First-principles data

A surface O atom (bonded to 2 Al, and to Zr of the adsorbate; level with the adsorbate-free surface's top heavy atom; one of 2 alike) beside the adsorbed product of the step O-H* + O-ZrCl3* → (O)2ZrCl2* + HCl (earlier: ZrCl4 binds at O-H and loses Cl as HCl) on hydroxylated α-Al$_{2}$O$_{3}$ (0001) facet with bridge-bonded OH at a surface concentration of 15.3/nm² (coverage 0.73 × 10¹⁴ cm⁻²) was studied in r²SCAN on r²SCAN+rVV10 geometries (remark: the product may have lower forms), where its range of initial-state O 1s core-level shifts among like atoms (max − min) equals 0.34 eV.